Simulation summary

r²SCAN run on B diffusion along the Σ7 (321)[-111] symmetric tilt grain boundary in bcc W (remark: this method missed its lab check) finished: segregation energy relative to the most stable site in bulk W (negative = favourable) = -3.54 eV